DFT results

According to HSE06 hybrid DFT, F on N's site next to Zn on Ga's site in wurtzite GaN [P63mc] (charge 0, spin 1/2, about C1 symmetry, nucleus: Ga with 3 N at 1.95 to 1.96 Å, with the most spin) (remark: this charge is never the stable one; the isotropic part lacks core polarization) has a principal ⁶⁹Ga hyperfine value (smallest in size) of 2087 MHz, a principal ⁶⁹Ga hyperfine value (middle in size) of 2088 MHz and a principal ⁶⁹Ga hyperfine value (largest in size) of 2350 MHz.